1. AlGa2As3(010) slab in Imm2, 12.1 Å film: PET-OMat-S (machine-learned potential) surface energy 0.56 J/m²
2. WMoTe4, Sb substituting for Te (site 2 of 4) in a sheet, 1 in 24: DFT (PBE) (remark: doubtful) work function 4.59 eV